tetragonal Si1 Sm1 Ti1 (P4/nmm, No. 129) by PBE → atomic volume 21.5 Å³ per atom